First-principles data

## CaAg3Zn2 (P6/mmm)
PET-OMat-S (machine-learned potential) results
frequency of the lowest Γ-point optical mode (negative values denote imaginary frequencies): 47.93 cm⁻¹